First-principles data

1. orthorhombic ordered Zr₀.₅Ti₀.₅Si₂ (F222): SevenNet-0 (machine-learned potential) V/N 15.4 Å3/atom
2. orthorhombic BiLiSeTe (Pmn2₁), (100) surface plane, film 6.7 angstroms in thickness: SCAN electron affinity 4.37 eV
3. orthorhombic intermetallic AgCuPdSn (Pmn2₁), (100) surface plane, film 9.0 angstroms in thickness: MS2 work function Φ 4.64 eV
4. Cu2As (P4/nmm), (100) surface, 5.6 Å film: PET-OMat-S (machine-learned potential) surface energy σ 0.84 J/m2
5. H-phase AlCTi₂: PET-OMAD-S (machine-learned potential) enthalpy of formation -0.76 eV/atom
6. monoclinic AlGa₃N₃P (Cm): r2SCAN meta-GGA lattice constant a 12.34 Å, lattice constant b 3.333 Å, unit cell dimension c 5.764 Å, density ρ 4.895 g/cm^3, avg. NN distance rNN 2.008 Å, angle between the a and c axes of the conventional cell 117.7 °
7. monoclinic ordered Cd₀.₄Hg₀.₂Zn₀.₄S (Cm): HSE06@PBE calculated band gap 1.80 eV
8. monoclinic magnesium zinc chloride Mg₂ZnCl₆ (C2/m): r2SCAN+D3(BJ) me* 0.58 m_e